First-principles data

Compound	System	Method	Remark	Enthalpy at 298 K with respect to the infinitely separated reactants [kJ/mol]
the product complex of the gas-phase ligand exchange BH(CH3)2 + AlH3 → BH2CH3 + AlH2(CH3)	singlet	PW6B95-D3(BJ)//ωB97X-D3(BJ)	not checked against measurements	-138.8
the product complex of the gas-phase ligand exchange VCl4 + AlH(CH3)2 → VHCl3 + Al(CH3)2Cl	doublet	PW6B95-D3(BJ)//ωB97X-D3(BJ)	not checked against measurements	-125.3
product complex of the gas-phase protolysis Rh(C2H4)2Cp + PH3 → Rh(C2H4)2(PH2) + CpH	total electron spin 0	PW6B95-D3(BJ)//ωB97X-D3(BJ)	not checked against measurements	42.3
InCl3···CH3CH2OH precursor complex on the gas-phase protolysis pathway to In(CH3CH2O)Cl2 + HCl	total electron spin 0	PBE0-D3(BJ)//ωB97X-D3(BJ)	not checked against measurements	-93.3
precursor complex in the gas-phase ligand metathesis of MoO2Br2 with In(CH3)3 giving MoO2(CH3)Br and In(CH3)2Br	total electron spin 0	PBE0-D3(BJ)//ωB97X-D3(BJ)	not checked against measurements	-25.3
reactant complex of the gas-phase abstraction Pt(CH3)3Cp + CH3 → Pt(CH2)(CH3)2Cp + CH4	in the doublet electronic state	ωB97M-V//ωB97X-D3(BJ)	not checked against measurements	-3.1
intermediate of the gas-phase oxidative addition NbCp(CO)3 + CH4 → NbH(CH3)Cp(CO)3	singlet, containing both reactant and product bonds, off the reaction pathway	r2SCAN-D4//ωB97X-D3(BJ)	not checked against measurements	-37.5
precursor complex in the gas-phase ligand metathesis of Ta(CH3)2I3 with Al(CH3)3 giving Ta(CH3)3I2 and Al(CH3)2I	total electron spin 0	PW6B95-D3(BJ)//ωB97X-D3(BJ)	not checked against measurements	-33.6
product complex of the gas-phase protolysis Rh(hfac)(CO)2 + HI → RhI(CO)2 + Hhfac	singlet; Hhfac: hexafluoroacetylacetone (enol), hfac: hexafluoroacetylacetonate	ωB97M-V//ωB97X-D3(BJ)	not checked against measurements	-29.8
product complex for the gas-phase ligand-exchange reaction MoO2F2 + SiH(CH3)3 → MoH(O)2F + SiF(CH3)3	total electron spin 0	ωB97M-V//ωB97X-D3(BJ)	not checked against measurements	-72.1
reactant complex of the gas-phase protolysis WH2Cp2 + HBr → WH2CpBr + CpH	total electron spin 0	PW6B95-D3(BJ)//ωB97X-D3(BJ)	not checked against measurements	-34.9
product complex of the gas-phase ligand exchange Cu(dmap)2 + Al(CH3)2Cl → Cu(dmap)Cl + Al(dmap)(CH3)2	doublet; dmap: 1-dimethylamino-2-propoxide	PBE0-D3(BJ)//ωB97X-D3(BJ)	not checked against measurements	-233.8
product complex of the gas-phase ligand exchange Zn(C2H5)2 + Al(N(CH3)2)3 → Zn(N(CH3)2)(C2H5) + Al(N(CH3)2)2(C2H5)	total electron spin 0	PBE0-D3(BJ)//ωB97X-D3(BJ)	not checked against measurements	-143.5
product complex of the gas-phase protolysis Ru(dmpd)2 + HI → Ru(dmpd)I + Hdmpd	singlet; Hdmpd: 2,4-dimethyl-1,3-pentadiene, dmpd: 2,4-dimethylpentadienyl	ωB97M-V//ωB97X-D3(BJ)	not checked against measurements	-96.9
Ga(CH3O)2(CH3)···CH3OH precursor complex on the gas-phase protolysis pathway to Ga(CH3O)3 + CH4	total electron spin 0	ωB97M-V//ωB97X-D3(BJ)	not checked against measurements	-67.3
product complex of the gas-phase protolysis Co(acac)2 + HI → Co(acac)I + Hacac	quartet; Hacac: acetylacetone (enol), acac: acetylacetonate	ωB97M-V//ωB97X-D3(BJ)	not checked against measurements	-70.1
intermediate of the gas-phase ligand exchange Mo(CH2CHCH2)Cp(CO)2 + BCl3 → MoCpCl(CO)2 + BCl2CH2CHCH2	S = 0, new bonds formed and old bonds not yet broken	ωB97M-V//ωB97X-D3(BJ)	not checked against measurements	-39.4
the reactant complex of the gas-phase protolysis Ti(N(CH3)2)3Cp + HCOOH → Ti(N(CH3)2)3(HCOO) + CpH	singlet	PW6B95-D3(BJ)//ωB97X-D3(BJ)	not checked against measurements	-45.3
precursor complex in the gas-phase ligand metathesis of IrCl(CO)3 with Al(C2H5)3 giving Ir(C2H5)(CO)3 and Al(C2H5)2Cl	total electron spin 0	PBE0-D3(BJ)//ωB97X-D3(BJ)	not checked against measurements	-58.5
the product complex of the gas-phase protolysis Mo(CH2CHCH2)4 + HI → Mo(CH2CHCH2)3I + CH3CHCH2	singlet	PW6B95-D3(BJ)//ωB97X-D3(BJ)	not checked against measurements	-92.0
intermediate in the gas-phase ligand-exchange reaction WO(CH3)Cl3 + Al(CH3)3 → WO(CH3)2Cl2 + Al(CH3)2Cl	S = 0, new bonds formed and old bonds not yet broken	r2SCAN-D4//ωB97X-D3(BJ)	not checked against measurements	-27.5
pre-reactive complex for the oxidative addition reaction CoCl2 + H2O → CoH(OH)Cl2 in the gas phase	S = 3/2	PW6B95-D3(BJ)//ωB97X-D3(BJ)	not checked against measurements	-73.0
the reactant complex of the gas-phase reaction Hf(CH3)2Cp2 + Si(OH)(OSiH3)3 → Hf(CH3)2Cp(OH) + Si(OSiH3)3(cyclo[CHCHCHCHCH])	singlet; second reactant: a molecular model of a lone silanol; surface modeled: silica	PBE0-D3(BJ)//ωB97X-D3(BJ)	not checked against measurements	-33.0
the product complex of the gas-phase protolysis Nb(N(CH3)2)5 + N2H4 → Nb(N(CH3)2)4(NH2NH) + HN(CH3)2	singlet	PW6B95-D3(BJ)//ωB97X-D3(BJ)	not checked against measurements	-41.4
reactant complex of the gas-phase protolysis MoO2(acac)2 + HCOOH → MoO2(HCOO)(acac) + Hacac	singlet; Hacac: acetylacetone (enol), acac: acetylacetonate	ωB97M-V//ωB97X-D3(BJ)	not checked against measurements	-49.5
the reactant complex of the gas-phase ligand exchange Mo(CH3)Cl3 + Al(CH3)3 → Mo(CH3)2Cl2 + Al(CH3)2Cl	triplet	PBE0-D3(BJ)//ωB97X-D3(BJ)	not checked against measurements	-36.8
reactant complex of the gas-phase oxidative addition RhCp(CO) + HF → RhHCpF(CO)	total electron spin 0	r2SCAN-D4//ωB97X-D3(BJ)	not checked against measurements	-37.9
reactant complex of the gas-phase abstraction Co(Me-amd)2 + CH3 → Co(CH3NC(CH2)NCH3)(Me-amd) + CH4	quintet; Me-amd: N,N'-dimethylacetamidinate	PW6B95-D3(BJ)//ωB97X-D3(BJ)	not checked against measurements	-8.0
intermediate in the gas-phase ligand-exchange reaction NiCl2 + AlH(CH3)2 → NiHCl + Al(CH3)2Cl	triplet electronic state, with both the bonds the reaction breaks and those it forms	PBE0-D3(BJ)//ωB97X-D3(BJ)	not checked against measurements	-168.5
reactant complex of the gas-phase ligand exchange Rh(EtCp)(CO)2 + AlCl3 → RhCl(CO)2 + Al(EtCp)Cl2	total electron spin 0	ωB97M-V//ωB97X-D3(BJ)	not checked against measurements	-119.0
product complex for the gas-phase ligand-exchange reaction RuOF4 + AlI3 → RuOF3I + AlFI2	total electron spin 0	r2SCAN-D4//ωB97X-D3(BJ)	not checked against measurements	-219.9
WBr2F3···HF precursor complex on the gas-phase protolysis pathway to WBrF4 + HBr	in the doublet electronic state	ωB97M-V//ωB97X-D3(BJ)	not checked against measurements; strong spin-orbit coupling is left out	-47.9